crystal, case, method, remark, average bond length d_avg in cation layer 7 counted from the side where the vacuum level is higher [Å], average bond length d_avg in cation layer 8 counted from the side where the vacuum level is higher [Å]
"slab model of the tetragonal Hf0.5Zr0.5O2 (101) surface (P42/nmc, free-standing, 8 cation layers)", "indexed on a 3.6 × 3.6 × 5.2 Å cell, Hf and Zr in alternate planes, with 4 × (O replaced by 2 F) on each face per 45 Å² cell", r²SCAN+rVV10, "not checked against measurements; the film left that phase as it relaxed, and what it became depends on the search", 2.132, 2.088